Compound & Case & Method & Remark & ¹¹⁵In quadrupolar coupling constant C_Q [MHz] \\
\hline
low-density amorphous InGaZnO$_4$ (4.75 g/cm³) & In atom (bonded to 5 O; 3.55 Å from the defect) at an O vacancy (charge 0; the missing O was bonded to 2 In, 1 Ga and 1 Zn; nearest metals Zn at 1.8 Å, Ga at 1.9 Å, In at 2.6 Å, In at 2.6 Å and Ga at 3.3 Å) & HSE06 on r²SCAN geometries & such values missed their lab check, which had only other elements; a learned potential made the glass & 102 \\